| crystal | space group | case | theory | remark | result | observed |
|---|---|---|---|---|---|---|
| ordered In0.5Ga0.5Se | P-3m1 | isolated sheet, layer number N = 1 | rev-vdW-DF2 | - | theoretical energy gap 1.48 eV | - |
| C15 Ni2Zr | - | Fe_Ni, with 25% iron | PBEsol | - | a-axis length 6.861 angstrom; mean distance between the dopant and its 6 nearest neighbours 2.435 angstrom; change in average atomic volume -0.478 % | - |
| rock-salt LiBr | - | Te_Br, substituted fraction x = 1/16 | AM05 | - | total magnetization of the cell 1 μB; largest local magnetic moment (spin contribution) 0.619 μB | - |
| GeNiSi | F-43m | - | PBE | - | N(E) within ~0.2 eV of EF 0.347 states/eV per atom; mean Fermi speed 7.632 10⁵ m/s | - |
| NbH | I4/mmm | (001) surface, 11.8 Å film | PET-MAD-S 1.6 (machine-learned potential) | - | E_surf 2.63 J/m^2 | - |
| face-centered cubic Ru | - | (111)-oriented surface, d_slab = 8.7 Å | PBEsol | - | E_vac − EF 5.05 eV | Ru (P63/mmc): work function = 4.52 eV (mean of literature values, surface cleanliness less certain) |
| CoRhAl | P3m1 | (11-20) surface, 6.7 Å film | AM05 | - | E_vac − EF 4.08 eV | - |
| 1T-SnSSe | - | isolated sheet, thickness of 2 layers | HSE06 | doubtful | ionization energy 6.87 eV | - |
| Fe2CaPAs | I4mm | (100)-oriented surface, d_slab = 3.9 Å | LDA | doubtful: it includes the strain energy of another functional's geometry | E_surf 1.81 J/m^2 | - |
| TiMoCo6 | P-6m2 | neutral Ti-on-Co antisite (site 2 of 2), 24-atom cell | r2SCAN+rVV10 | - | N(E) within ~0.4 eV of EF 0.835 states/eV per atom; spin polarization near EF -23.52 %; total magnetization of the cell 8.049 μB; largest local magnetic moment (spin contribution) 0.990 μB | - |
| Si4GeC3 | P-43m | - | PBEsol | - | a-axis length 4.654 angstrom | - |
| Sc2AsPO8 | I-4m2 | - | r2SCAN | - | directionally averaged hole effective mass (harmonic mean) 2.966 m_0; G_Hill 80.53 GPa; polycrystalline Young's modulus (Hill) 207.9 GPa; Γ-point frequency of the computational cell's topmost phonon branch 1058 1/cm; ScPO4–ScAsO4 mixing energy (I41/amd endmembers as reference) 5.196 meV atom⁻¹; polycrystalline Poisson's ratio ν (Hill average) 0.291 | - |
| vacancy-ordered double perovskite PtCs2Br6 | Fm-3m | (110)-oriented surface, d_slab = 11.3 Å | HSE06@PBE | - | ionization energy 7.13 eV | - |
| VLaLiO4 | P4/nmm | - | PBE | - | a-axis length 3.795 angstrom; unit-cell edge length c 11.68 angstrom; mass per unit volume 5.150 g/cm³; average nearest-neighbor distance ⟨dNN⟩ 2.025 angstrom; smallest interatomic separation 1.750 angstrom | - |
| Sc2AlIn3N6 | C2/m | (010) surface, 9.5 Å film | PBE | - | electron affinity χ 3.09 eV | - |
| ordered Mo0.5W0.5O3 | P4mm | - | PBEsol | - | V/N 14.0 A^3/atom | - |
| NbTaAsP | Imm2 | - | PBE | - | formation energy per atom -0.79 eV atom⁻¹ | - |
| hcp Ag | P63/mmc | (10-10) surface, 7.5 Å film | revPBE | - | E_surf 0.79 J/m^2 | Ag (Fm-3m): mean surface energy = 1.14 J/m² (crystal-vapour) |
| Ga3AlN4 | P3m1 | O substituting for N (site 3 of 4), 1 in 16 | LDA | doubtful: it includes the strain energy of another functional's geometry | ΔE_sub -0.73 eV | - |
| HfSiC2 | R3m | B_Si, substituted fraction x = 1/7 | PBEsol | doubtful | total magnetization of the cell 0.302 μB; largest local magnetic moment (spin contribution) 0.042 μB | - |
| CoNi2Si6 | P-3m1 | (10-10) surface, 9.8 Å film | LDA | - | E_vac − EF 4.94 eV | - |
| ZnMnSe2 | P3m1 | (11-20)-oriented surface, d_slab = 8.1 Å | PET-OMat-S (machine-learned potential) | - | E_surf 0.30 J/m^2 | - |
| K2MgZnF6 | Fm-3m | - | PBE+D3(BJ) | doubtful | directionally averaged hole effective mass (harmonic mean) 4.519 m_0 | - |
| KSbO2 | C2/c | (001)-oriented surface, d_slab = 4.6 Å | LAK | - | electron affinity χ 2.03 eV | - |